Calculated properties

r2SCAN+rVV10 gives the cubic TiN(100)/tetragonal Ca$_4$Sb$_2$O(001) interface a shortest nearest-neighbour distance across the interface of 2.67 angstrom and an interfacial dipole of -0.157 eV. r2SCAN+rVV10 gives the orthorhombic Li$_2$PdO$_2$(001)/cubic Si(100) interface a shortest nearest-neighbour distance across the interface of 1.68 angstrom and an interfacial dipole of -2.17 eV. r2SCAN+rVV10 gives monolayer GaTe on Sc(10-10) (remark: the sheet didn't stay whole) an unrelaxed work of adhesion of 4.56 J/m2, an interface distance d of 1.11 angstrom, a work function Φ of the contact of 3.66 eV and a vacuum level shift on adding the 2D layer of 1.04 eV. r2SCAN+rVV10 with HSE06 band edges gives Au(001) bonded to NaCl(001) (rock salt structure) a Schottky barrier to the conduction band of 3.43 eV.